Calculated properties

DFT-PBE run on orthorhombic CoNiAl2 (1 0 0) in Pmma, No. 51, d_slab = 8.1 Å (remark: doubtful: it includes the strain energy of another functional's geometry) finished: E_surf = 1.68 J/m^2
PET-MAD-S 1.6 (machine-learned potential) run on rhombohedral ordered Mg0.5Cd0.5Se (11-20) in R3m, No. 160, d_slab = 10.8 Å finished: E_surf = 0.46 J/m^2
SCAN run on tetragonal BaBiO2Br (1 0 0) in I4mm, No. 107, d_slab = 6.1 Å (remark: doubtful: it includes the strain energy of another functional's geometry) finished: E_surf = 0.81 J/m^2
DFT-PBEsol run on orthorhombic PtNiSi2 (1 0 0) in Pmn2_1, No. 31, d_slab = 7.0 Å finished: E_surf = 1.88 J/m^2